DFT results

Calculations on YSc₂As₃ in I4/mmm, No. 139 with LDA yield a D(E) averaged from about 0.2 eV below to about 0.2 eV above EF of 0.132 states/eV per atom.

Calculations on BaScB₂O₆ in R3̄, No. 148 (+2% strain along [11̄00], no Poisson relaxation) with GGA-PBEsol yield a D(E) averaged from about 0.2 eV below to about 0.2 eV above EF of 0.553 states/eV per atom, an energy relative to the unstrained structure of 2.491 meV atom⁻¹ and a σ_uniaxial (tensile > 0) of 3.538 GPa.

Calculations on YAl2 in Fd-3m with PBEsol+SOC yield a D(E) averaged from about 0.2 eV below to about 0.2 eV above EF of 0.642 states/eV per atom.

With WC, we obtain for BaZnIn in C2/m, No. 12 a D(E) averaged from about 0.2 eV below to about 0.2 eV above EF of 0.782 states/eV per atom.

With GGA-PBEsol, we obtain for Y2OsPt3Si4 in P-4m2 (-1.2% biaxial strain in the (001) plane) a D(E) averaged from about 0.2 eV below to about 0.2 eV above EF of 0.338 states/eV per atom, an energy relative to the unstrained structure of 4.118 meV atom⁻¹ and a ⟨σ∥⟩ (tension positive) of -3.231 GPa.

With HSEsol, we obtain for NbMoCr₃C₂ in Cm, No. 8 (+1% strain applied along the [001] axis) (remark: doubtful: the average over energy may be far from the value at the Fermi level itself, and can even change the other way) a D(E) averaged from about 0.2 eV below to about 0.2 eV above EF of 0.418 states/eV per atom.

Calculations on TaRuFeIn in F-43m with N12 yield a D(E) averaged from about 0.2 eV below to about 0.2 eV above EF of 0.215 states/eV per atom, an avg. Fermi velocity vF of 2.149 10⁵ m/s, a G_VRH of 108.6 GPa, an E_VRH of 280.3 GPa, a C11 of 368.5 GPa and a C12 of 150.0 GPa.

With LAK, we obtain for BaMgAgGa in R3m, No. 160 (+1.2% strain applied along the [0001] axis) a D(E) averaged from about 0.2 eV below to about 0.2 eV above EF of 0.596 states/eV per atom and an avg. Fermi velocity vF of 3.807 10⁵ m/s.

With r²SCAN, we obtain for PdNiGe₂ in P2₁/m, No. 11 a D(E) averaged from about 0.2 eV below to about 0.2 eV above EF of 0.325 states/eV per atom.

With r²SCAN, we obtain for Zr₅FeZn₄ in P4/mmm, No. 123 a D(E) averaged from about 0.2 eV below to about 0.2 eV above EF of 0.426 states/eV per atom, a spin polarization around the Fermi energy of 10.89 %, a largest atomic spin magnetic moment of 1.808 μ_B and an orbital magnetic moment μL of the most magnetic species of 0.041 μ_B.

With HISS, we obtain for UCo₄Ga in F4̄3m, No. 216 a D(E) averaged from about 0.2 eV below to about 0.2 eV above EF of 0.469 states/eV per atom.

With GGA-PBEsol, we obtain for Al₂Te₅ in C2/m, No. 12 a D(E) averaged from about 0.2 eV below to about 0.2 eV above EF of 0.454 states/eV per atom.

Calculations on rock-salt yttrium monosulfide in Fm3̄m, No. 225 with LDA yield a D(E) averaged from about 0.2 eV below to about 0.2 eV above EF of 0.441 states/eV per atom and an avg. Fermi velocity vF of 8.947 10⁵ m/s.

With AM05, we obtain for Sr4Zn in I4/mmm (+2.4% biaxial strain in the (100) plane) a D(E) averaged from about 0.2 eV below to about 0.2 eV above EF of 1.074 states/eV per atom.

With AM05, we obtain for Ti₂Fe₂Rh₂InAl in P4̄m2, No. 115 a D(E) averaged from about 0.2 eV below to about 0.2 eV above EF of 0.185 states/eV per atom.

Calculations on Y4PtGa3 in Imm2 with mBEEF yield a D(E) averaged from about 0.2 eV below to about 0.2 eV above EF of 0.644 states/eV per atom.

Calculations on vanadium dioxide(R) (+3% strain along [110], no Poisson relaxation) with BEEF-vdW yield a D(E) averaged from about 0.2 eV below to about 0.2 eV above EF of 0.543 states/eV per atom, a spin polarization around the Fermi energy of 99.00 % and a largest atomic spin magnetic moment of 1.118 μ_B.

Calculations on RuRh₂Al₃ in P3̄m1, No. 164 (same cell size and shape as RuNi₂Al₃) with mBEEF yield a D(E) averaged from about 0.2 eV below to about 0.2 eV above EF of 0.170 states/eV per atom.

With r²SCAN, we obtain for InGa₃PSb₃ in Pmm2, No. 25 a D(E) averaged from about 0.2 eV below to about 0.2 eV above EF of 0.017 states/eV per atom.

With r²SCAN, we obtain for Au₃Mg in I4/mmm, No. 139 (-1% strain applied along the [001] axis) a D(E) averaged from about 0.2 eV below to about 0.2 eV above EF of 0.277 states/eV per atom, an avg. Fermi velocity vF of 12.46 10⁵ m/s, an energy relative to the unstrained structure of 0.299 meV atom⁻¹ and a σ_uniaxial (tensile > 0) of -0.553 GPa.

With optB88-vdW, we obtain for ordered Sn₀.₃₇₅Ge₀.₃₇₅Si₀.₂₅ in R3m, No. 160 a D(E) averaged from about 0.2 eV below to about 0.2 eV above EF of 0.115 states/eV per atom.

Calculations on Mg₂Nb₂Sc in I4/mmm, No. 139 (same cell size and shape as Mg₂Hf₂Sc) with LDA yield a D(E) averaged from about 0.2 eV below to about 0.2 eV above EF of 0.821 states/eV per atom.

With GGA-PBEsol, we obtain for ordered SrSi₀.₂₅Ge₀.₇₅ in Cm, No. 8 a D(E) averaged from about 0.2 eV below to about 0.2 eV above EF of 0.396 states/eV per atom, a G_VRH of 30.19 GPa, an E_VRH of 73.57 GPa, a Poisson's ratio from the Hill-averaged bulk and shear moduli of 0.218, a polycrystalline longitudinal sound velocity of 4.322 km s⁻¹ and an aggregate shear-wave velocity VS of 2.594 km s⁻¹.

Calculations on Y₄HfAu₅ in P4/mmm, No. 123 with LAK (remark: doubtful) yield a D(E) averaged from about 0.2 eV below to about 0.2 eV above EF of 0.713 states/eV per atom.

With LDA, we obtain for BaMgCu in P4/nmm, No. 129 a D(E) averaged from about 0.2 eV below to about 0.2 eV above EF of 0.769 states/eV per atom.

Calculations on Ti2CoCu in P4/mmm with optB88-vdW yield a D(E) averaged from about 0.2 eV below to about 0.2 eV above EF of 1.308 states/eV per atom, an avg. Fermi velocity vF of 2.094 10⁵ m/s, a spin polarization around the Fermi energy of 5.06 % and a largest atomic spin magnetic moment of 0.610 μ_B.

With GFN1-xTB (tight binding), we obtain for ordered ZrS₁.₅Se₀.₅ in Fmm2, No. 42 (at 12 GPa) a D(E) averaged from about 0.2 eV below to about 0.2 eV above EF of 1.036 states/eV per atom.

Calculations on NbCr₂Se₅S in Cm, No. 8 (+0.5% strain applied along the [010] axis) with r²SCAN+rVV10 yield a D(E) averaged from about 0.2 eV below to about 0.2 eV above EF of 0.307 states/eV per atom, a spin polarization around the Fermi energy of 38.57 % and a largest atomic spin magnetic moment of 2.891 μ_B.

Calculations on HfAgSi₂ in P4/nmm, No. 129 (same cell size and shape as HfCuSi₂) with HISS (remark: doubtful: the k-mesh, or the interpolation on it, may be too coarse) yield a D(E) averaged from about 0.2 eV below to about 0.2 eV above EF of 0.336 states/eV per atom.

Calculations on TaMoCo₃Ni₃ in Amm2, No. 38 with GGA-PBEsol yield a D(E) averaged from about 0.2 eV below to about 0.2 eV above EF of 0.639 states/eV per atom, a G_VRH of 121.8 GPa, an E_VRH of 317.6 GPa, a Poisson's ratio from the Hill-averaged bulk and shear moduli of 0.304, a polycrystalline longitudinal sound velocity of 6.155 km s⁻¹ and an aggregate shear-wave velocity VS of 3.266 km s⁻¹.

With r²SCAN, we obtain for In₇Bi₂ in P3̄1m, No. 162 (remark: doubtful) a D(E) averaged from about 0.2 eV below to about 0.2 eV above EF of 0.466 states/eV per atom.

With GGA-PBEsol, we obtain for KAgCl₃ in R3̄c, No. 167 (initial structure: R3c) a D(E) averaged from about 0.2 eV below to about 0.2 eV above EF of 0.254 states/eV per atom and a structural energy difference relative to the R3̄c form of 0.00 meV atom⁻¹.